First-principles data

Crystal; Space group; Case; Theory; Remark; Result
AlGaIn2O6; P-6m2; +2.4% biaxial strain in the (0001) plane; PBEsol; -; strain normal to the (0001) plane -2.243 %
Fe2Bi2K2O7; P-3m1; -; PBE+U; -; volume 20.5 Å³/atom
GaSe; -; sheet, -1% biaxial strain in its plane; LDA; -; "energy relative to the unstrained cell 1.918 meV/atom; mean in-plane stress, positive in tension -1.047 N/m"
AlSc6N7; R-3m; -; PBE; -; volume 11.1 Å³/atom
TiN; -; +2.25% biaxial strain in the (001) plane; optB88-vdW; without LO-TO splitting; top optical phonon 530 cm-1
LaYTa2O8; P2; +1.6% uniaxial strain along [001]; PBEsol; -; "energy relative to the unstrained cell 2.023 meV/atom; uniaxial stress, positive in tension 3.304 GPa"
NaFeSn2O6; C2/c; +1.6% biaxial strain in the (001) plane; PBEsol; not the ground state; net moment 0.50 μB/atom
MoKAsCl2; P-6m2; on the lattice of KTiAsCl2; PBE; -; "mean distance to the nearest neighbour 2.617 Å; mean distance from the Mo site to its 5 nearest neighbours 2.504 Å"
CoPt3GeSi3; Pm; -1% biaxial strain in the (001) plane; r2SCAN; -; "lattice constant a 5.408 Å; lattice constant b 3.506 Å; lattice constant c 6.043 Å; density 11.61 g/cm³; mean distance to the nearest neighbour 2.361 Å; shortest distance from Si to its first shell of neighbours 2.311 Å"
SbGaN2; P3m1; -; SevenNet-l3i5 (machine-learned potential); doubtful: it relaxed to a cell whose proportions differ from the given one's by over 8%; energy of formation 0.11 eV/atom
PdIrSi4; R-3m; at 2 GPa; PET-OMAD-S (machine-learned potential); -; volume 15.2 Å³/atom
Al3Ga2InN6; P3m1; -2.4% biaxial strain in the (10-10) plane, other dimensions held; PBE; -; static permittivity 9.6